{"compound": "α-alumina", "space_group": "R-3c, no. 167", "system": "vanadium replacing aluminum, charge +2, atom: Al with 6 O at 1.81 to 2.09 Å, 2.9 Å from the defect", "method": "PBEsol ΔSCF on r²SCAN geometries", "remark": "such values missed their lab check, which had only other elements", "Al 2p BE shift vs. pristine crystal [eV]": 0.84}
{"compound": "gaseous AsN", "system": "name: arsenic mononitride", "method": "CCSD(T)//ωB97X-D3(BJ)", "remark": "spin-contaminated", "IP_vert [eV]": 11.28}
{"compound": "atomic Cl adsorbed on hydroxylated monoclinic HfO2(-111), with 2.3 terminal OH, 2.3 bridging OH and 2.3 H2O per nm²", "system": "coverage of 0.76 nm⁻²", "method": "r²SCAN+rVV10", "remark": "not checked against measurements", "ΔE_ads (negative means binding) [eV]": -1.41, "adsorption energy relative to ½ Cl2 [eV]": -0.10}
{"compound": "cation-deficient wurtzite Al0.67Sc0.33N with 4.17% of cation sites vacant to compensate Hf on 12.5% of cation sites", "system": "fully relaxed, single Al24Sc16Hf6N48 SQS, single domain", "method": "PBEsol", "remark": "not checked against measurements", "piezoelectric stress coefficient e31 [C m⁻²]": -0.84, "piezoelectric stress coefficient e15 [C m⁻²]": -0.10, "e31,eff of a substrate-clamped thin film [C m⁻²]": -4.71}
{"compound": "the gas-phase protolysis Al(C2H5)3 + CH3OH → Al(C2H5)2(CH3O) + C2H6", "method": "PBE0-D3(BJ)//ωB97X-D3(BJ)", "remark": "the same calculation in ωB97M-V missed its lab check on activation energies", "activation enthalpy at 298 K relative to the separated reactants on the singlet surface [kJ/mol]": -31.4}
{"compound": "amorphous Ta2O5 surface bearing 4.7 OH groups per nm²", "system": "reaction [C6H6N]* + MoCl5 → Cl* + [C6H6N]MoCl4 at a full inhibitor layer of aniline (bound by aniline + OH* → C6H6N* + H2O; 3.9 per nm²), less one molecule per cell,, 10 Pa gas pressure, 1.27 nm² cell", "method": "transition-state theory on optB88-vdW//r²SCAN+rVV10", "remark": "not checked against measurements; an unconfirmed saddle; in the adsorbed product the ligand only bridges to the surface; one patch of a glass that a learned potential made; the adsorbed precursor is ionized, so this holds only at about one per cell; the separated products may be too high; the slab has a lower form; with estimated vibrations", "log10(r_net / s⁻¹) per site at 250 °C, competing reactions neglected": 3.1, "log10(r_net / s⁻¹) per site at 400 °C, competing reactions neglected": 2.3, "log10(r_net / s⁻¹) per site at 550 °C, competing reactions neglected": 1.7}
{"compound": "decomposition of adsorbed CCHCH(O)CCC to adsorbed CCCCHO and adsorbed CHC on the Mo(110) surface", "method": "r²SCAN+rVV10//rev-vdW-DF2", "remark": "not checked against measurements", "ΔEr (each adsorbed species calculated separately) [eV]": -1.13}
{"compound": "WOS + S⁻ channel of DEA to gaseous WOS2", "method": "PBE0-D3(BJ)//ωB97X-D3(BJ)", "remark": "not checked against measurements; a ground state's spin is unsure", "0 K thermochemical threshold energy [eV]": 2.63}
{"compound": "amorphous InGaZnO4 generated with a cooling rate of 3 K/ps", "system": "O atom (bonded to 1 In and 2 Ga; 2.73 Å from the defect) at an O vacancy (charge +2; the missing O was bonded to 2 In and 1 Zn; nearest metals In at 2.2 Å, Zn at 2.5 Å, Ga at 2.9 Å, In at 3.4 Å and Zn at 3.5 Å)", "method": "HSE06 on r²SCAN geometries", "remark": "such values missed their lab check; a learned potential made the glass", "¹⁷O quadrupole coupling C_Q (eQV_zz/h) [MHz]": 5.82}
{"compound": "SiO2/Si(111) (model 2)", "system": "Si dangling bond (backed by three Si, a centre of the Pb family) near the interface, at a depth of 1.6 Å in the Si from interface 1", "method": "TASK", "remark": "one site in one model; the same calculation in HSE06 failed its lab check", "effective correlation energy U_eff at charge state 0 [eV]": 0.94}
{"compound": "O-deficient Sn-doped monoclinic ZrO2 (P21/c), 6.25% of cations replaced by Sn and 3.12% of O sites vacant without charge compensation", "system": "zero pressure, one Zr30Sn2O62 SQS", "method": "HSE06", "remark": "not checked against measurements", "theoretical energy gap (counting any defect levels) [eV]": 3.40}
{"compound": "Ni single atom on a free-standing 1H-WSe2 monolayer with a single O-for-Se substitution in the top Se layer", "method": "r²SCAN+rVV10", "remark": "this method missed its lab check", "penetration transition-state energy vs. free atom [eV]": -0.27, "transition-state energy of through-layer migration, bulk nickel as reference [eV]": 4.58, "ETS for penetration vs. adatom on the pristine sheet [eV]": 2.33}
{"compound": "otherwise H-saturated Si(110) surface", "system": "band of the Si-H stretch of SiH bonded to three Si (3 modes per cell) at the reacting site after the step PH3(g) → PH2* + H* (at two bonded surface atoms (bare Si and bare Si)), cell area 1.3 nm²", "method": "rev-vdW-DF2", "remark": "not checked against measurements; the product may have lower forms", "infrared band strength per cell for out-of-plane polarisation [km/mol]": 24}
{"compound": "CH2C(O)CHNCH(ads) → CH2C(O)CHNC(ads) + H(ads) on the Cu(111) surface", "method": "harmonic transition-state theory on RPBE//rev-vdW-DF2", "base-10 logarithm of the forward reaction rate constant in s⁻¹ at 200 °C": 3.6, "base-10 logarithm of the forward reaction rate constant in s⁻¹ at 300 °C": 5.2, "base-10 logarithm of the forward reaction rate constant in s⁻¹ at 400 °C": 6.4, "log10 of the reverse rate constant in s⁻¹ at 300 °C, per site at unit coverages": 6.3}
{"compound": "SiH3(NMe2) adsorbed on bare cubic TaN(100), distorted", "system": "0.65 intact molecules per nm²", "method": "r²SCAN+rVV10", "remark": "this method missed its lab check; the thin slab distorts; the surface is metastable, as it has a lower form", "ΔE_ads (negative means binding) [eV]": -2.36}
{"compound": "the gas-phase dissociative ionization e⁻ + TaHCl3 → TaHCl2⁺ + Cl + 2 e⁻", "method": "B2GP-PLYP-D3(BJ)//ωB97X-D3(BJ)", "remark": "not checked against measurements", "0 K thermochemical threshold energy [eV]": 12.39}